DFT results

| Formula | Space group | System | Theory | Energy difference ΔE with respect to the R3m phase [meV atom⁻¹] |
|---|---|---|---|---|
| 2H-carborundum | No. 186 | wurtzite starting geometry | PBE | 3.40 |